Compound, System, Theory, Remark, d_min(O_molecule–C_inhibitor) [Å], Vertical distance of the precursor's Ru above the undisturbed layer's highest heavy atom [Å], Bader charge of the adsorbate [e]
amorphous SiO2 surface with an OH density of 4.1 nm⁻², "tricarbonyl(1,3-cyclohexadiene)ruthenium adsorbed on a full inhibitor layer of acetic acid (bound by AcOH + OH* → C2H3O2* + H2O; 3.4 per nm²), less one molecule per cell,, cell footprint 1.45 nm²", r2SCAN+rVV10, one patch of a glass that a learned potential made; the slab has a lower form, 2.80, 0.1, 0.00